Calculations on Na3CoO(CO3)2 (space group P-1, no. 2) with HSE06 (remark: the magnetic order is undecided) yield a maximum local magnetic moment of 2.66 μ_B and a volume magnetization μ_0M of 0.00 T. Calculations on K2Nb4O11 (space group P1, no. 1) with r²SCAN yield a bulk modulus B of 134 GPa. Calculations on iron(III) fluoride (space group Cmcm, no. 63) with r2SCAN+U yield an elastic shear modulus of 37 GPa and a Young's modulus E of 92 GPa. Calculations on Nb4Mn5Ge3 (space group C2/m, no. 12) (double counting: fixed, bands: pbesol, kelvin: 600) with PBEsol+DMFT at 600 K with a fixed double counting yield a spectral weight on magnetic ions normalised to the total at the poorer edge of the DMFT energy gap, assigned 0 if there is no gap or a broad band sets it of 0.00 %.